Simulation summary

Within HSE06 hybrid DFT, Ba4NaP3O (I4/mcm) is found to have a theoretical band gap of 1.5 eV.